Computed values

At the r2SCAN meta-GGA level, IrGe4 (P3121, no. 152) shows a heat of formation of -0.12 eV atom⁻¹.
According to r2SCAN meta-GGA, Pd2Te3 (R-3, no. 148) has a heat of formation of -0.33 eV atom⁻¹.
At the r2SCAN meta-GGA level, Cu2CdGeSe4 (Pc, no. 7) shows a heat of formation of -0.41 eV atom⁻¹.
At the r2SCAN+rVV10 level, Rb5Pb3Br12 (P-62m, no. 189) shows a heat of formation of -1.47 eV atom⁻¹.
According to r2SCAN meta-GGA, KV2IO8 (C2/m, no. 12) has a heat of formation of -1.79 eV atom⁻¹.
At the r2SCAN meta-GGA level, LiSr3RhO6 (R-3c) shows a heat of formation of -2.31 eV atom⁻¹.
At the r2SCAN meta-GGA level, Y2Zn3Si (Pmm2, no. 25) shows a heat of formation of -0.56 eV atom⁻¹.
According to r2SCAN meta-GGA, TiNbSi2As2 (P4mm) has a heat of formation of -0.66 eV atom⁻¹.